First-principles data

Within r²SCAN with semicore states, an O atom (bonded to 2 Ga and 1 Zn at 1.82 to 1.89 Å) in amorphous ternary oxide containing gallium and zinc in a mole ratio of 5 to 1 (quenched sample no. 5, free of defects) (remark: such values missed their lab check; a learned potential made the glass) is found to have a ¹⁷O quadrupole coupling C_Q (eQV_zz/h) of 5.21 MHz.

An F atom (bonded to 2 Zn of the surface) of the adsorbed product of the step WF5* → WF4* + F* (earlier: WF6 dissociates at its bond to F) on bare wurtzite ZnO(10-10) surface (at a coverage of 0.75/nm²) was studied in r²SCAN+rVV10 (remark: the product may have lower forms), where its smallest r(F–Zn) to a substrate atom equals 1.90 Å, its longest F–Zn(surf) bond length equals 2.05 Å and its perpendicular height above the outermost heavy atom of the adsorbate-free substrate equals 1.4 Å.

HCOOH(ads) → CHOH(ads) + O(ads) on Ru(0001) at an O precoverage of 5.9 nm⁻² (lateral cell area: 1.02 nm²) was studied in harmonic transition-state theory on RPBE//rev-vdW-DF2 (remark: the barrier may be too high, as the path starts above the reactants' lowest state), where its lg(k_fwd/s⁻¹) at 200 °C equals -3.7, its lg(k_fwd/s⁻¹) at 300 °C equals -0.9, its lg(k_fwd/s⁻¹) at 400 °C equals 1.0 and its log10 of the reverse rate constant in s⁻¹ at 300 °C, per site at unit coverages equals 6.3.

Within RPBE//rev-vdW-DF2, Hacac adsorbed on Co/Si-terminated CoSi2(110) (Hacac: acetylacetone (enol)) (remark: the same calculation in rev-vdW-DF2 missed its lab check) is found to have a binding energy to the surface (negative if bound) of 0.18 eV and a ΔEf (vs. CH₄(g), H₂O(g), H₂(g)) of 6.30 eV.

a 6-atom Zn cluster on bare cubic TaN(100), distorted (unreacted with the surface) was studied in r²SCAN+rVV10 (remark: this method missed its lab check; a larger cell may hold a lower, longer shape; the slab's magnetism may be an artefact; a soft, vacancy-free slab, unlike the real crystal), where its E(heaped or upright) − E(flat-lying) equals 0.55 eV.

CH₃NHCH₂CH₂N(CH₃)CH₃ on the Al-terminated (10-11) surface of Ni₂Al₃ was studied in r²SCAN+rVV10//rev-vdW-DF2 (remark: the same calculation in rev-vdW-DF2 missed its lab check), where its binding energy to the surface (negative if bound) equals -2.00 eV and its ΔEf (vs. CH₄(g), NH₃(g), H₂(g)) equals 3.61 eV.

Within LAK on r²SCAN geometries, an O atom (bonded to 1 Ga and 3 Zn; 3.07 Å from the defect) at an O vacancy (charge +2; the missing O was bonded to 1 Ga and 2 Zn; nearest metals Zn at 2.1 Å, Zn at 2.1 Å, Ga at 2.5 Å, Zn at 2.9 Å and Zn at 3.3 Å) in amorphous ternary oxide containing gallium and zinc in a mole ratio of 1 to 2 (remark: such values missed their lab check; a learned potential made the glass; includes a lasting rearrangement of the glass) is found to have a ¹⁷O quadrupole coupling C_Q (eQV_zz/h) of -2.71 MHz.

Within transition-state theory with Eckart tunneling on r²SCAN-D4//ωB97X-D3(BJ), the gas-phase oxygen transfer Pt(CH2CHCH2)2 + N2O → PtO(CH2CHCH2)2 + N2 (remark: the same calculation in ωB97M-V missed its lab check on rates; a far lower saddle may exist) is found to have a log₁₀[k∞(100 °C)/(cm³ molec⁻¹ s⁻¹)] of -38.1, a log₁₀[k∞(200 °C)/(cm³ molec⁻¹ s⁻¹)] of -32.6, a log₁₀[k∞(300 °C)/(cm³ molec⁻¹ s⁻¹)] of -29.0 and a log₁₀[k∞(400 °C)/(cm³ molec⁻¹ s⁻¹)] of -26.4.

Within HSE06, the complex formed by N on the O site and a vacancy on the Mg sublattice in MgO (charge -1, spin 1, about C2v symmetry, nucleus: N with 5 Mg at 2.19 to 2.24 Å, part of the defect and with the most spin) is found to have an integrated p spin density inside the atomic PAW sphere of 1.070 electrons.

Within r2SCAN, an O atom (bonded to 1 In and 2 Ga; 2.93 Å from the defect) at an O vacancy (charge 0; the missing O was bonded to 1 In and 2 Ga; nearest metals Ga at 1.5 Å, In at 2.1 Å, Ga at 2.1 Å, In at 3.0 Å and In at 3.5 Å) in amorphous ternary oxide containing indium and gallium in a mole ratio of 2 to 1 (remark: such values missed their lab check; a learned potential made the glass) is found to have a ¹⁷O quadrupole coupling C_Q (eQV_zz/h) of 5.95 MHz and a η (EFG) of 0.49.

Within HSE06 on r²SCAN geometries (VASP), oxygen on an arsenic site at an antiphase domain boundary lying on (110) in GaAs (F-43m, no. 216) (after a lateral shift from the ideal structure, charge state +1) (remark: not checked against measurements; the reference site may not be converged; the charge may not stay on the guest) is found to have an E_seg at the site nearest the fault plane, negative for binding of 0.371 eV and a segregation energy at the lowest-energy site near the fault (negative = bound) of -0.233 eV.

An ordered monolayer of the sulfonic acid C18H38O3S (R-SO3H → RSO3* + H*, R = octadecyl, H* on a surface anion) on clean (10-10) facet of GaN (molecular coverage 4.06 nm⁻², 2 per periodic cell) was studied in r²SCAN+rVV10 on rev-vdW-DF2 geometries (remark: not checked against measurements), where its average reaction energy per adsorbate (uncoated surface and gas as reference, negative = favourable) equals -5.25 eV.

Within HSE06 on r²SCAN geometries, an O atom (bonded to 4 Zn; 3.43 Å from the defect) at an O vacancy holding two H (charge +2; as one H on metal and a hydroxyl; the missing O was bonded to 2 Ga and 1 Zn; nearest metals Ga at 1.7 Å, Zn at 2.0 Å, Ga at 2.9 Å, Zn at 3.0 Å and Ga at 3.3 Å) in amorphous ternary oxide containing gallium and zinc in a mole ratio of 1 to 5 (remark: such values missed their lab check; a learned potential made the glass) is found to have a ¹⁷O quadrupole coupling C_Q (eQV_zz/h) of 1.94 MHz.

Within rev-vdW-DF2, an ordered monolayer of the phosphonic acid C18H39O3P (R-PO(OH)2 → RPO3H* + ½ H2, R = octadecyl) on bare WC(0001), ending in W (3.42 molecules per nm², 1 per cell) is found to have a N_gauche in the tails of 0 per cell, an average number of bonds to the surface of 3 per molecule and an average O–W bond length (molecule–surface) of 2.28 Å.

Within LDA, monoclinic (P21/c) Hf0.5Zr0.5O2 with Gd on 12.5% of the cation sites and F on 6.25% of the anion sites (stress-free, one quasi-random Hf14Zr14Gd4O60F4 cell) (remark: not checked against measurements) is found to have a one third of the trace of the optical dielectric tensor of 4.91.

The reaction Hf(OCH3)* + F* + CH3OH(g) → Hf(OCH3)2* + HF(g) at the added Hf atom (originally bonded to 6 F) on HfF4(100) with one added HfF4 unit (1.52 nm² cell) was studied in RPBE//r²SCAN+rVV10 (remark: not checked against measurements), where its ΔE of ligand uptake equals 0.47 eV.